Computed values

PET-OMat-S (machine-learned potential) run on SiGe5N8 [R-3m], neutral nitrogen-site vacancy (next to 4 Ge), 28-atom supercell, referenced to the pure elements finished: formation energy = 1.93 eV
r2SCAN+D3(BJ)-ATM run on zirconium trisulfide (ZrS3) [P21/m], nitrogen substitutional on sulfur (site 3 of 3), doped at 1 in 24, biaxially strained by +2% in the (001) plane finished: total spin magnetic moment of the cell = 1 μB, largest atomic spin magnetic moment = 0.308 μB
WC run on Mg2SiGeO6 [Cm] finished: theoretical band gap = 3.42 eV
GGA-PBE run on rutile vanadium dioxide, (001) surface plane, film 5.7 angstroms in thickness finished: N(E) within ~0.2 eV of EF = 0.495 states/eV per atom, spin polarization around the Fermi energy = 99.22 %, largest atomic spin magnetic moment = 1.126 μB
GGA-PBEsol run on TiTa3Al2C2 [P3m1], nitrogen substitutional on carbon (next to 6 Ta), 1 out of 8 finished: substitution energy E_sub = -0.73 eV
GGA-PBEsol run on CdZnTe2, (110) film, about 9 Å thick finished: a = 7.670 Å, lattice parameter b = 7.670 Å, mean NN distance = 2.642 Å, thickness d from the bottommost to the topmost atom = 7.320 Å
r²SCAN run on HfPtGe2 [Pmn21], (100) surface, 7.6 Å film finished: N(E) within ~0.2 eV of EF = 0.576 states/eV per atom
GGA-PBEsol run on GdCo4Ni [Cmmm] finished: total magnetic moment per atom = 2.14 μB per atom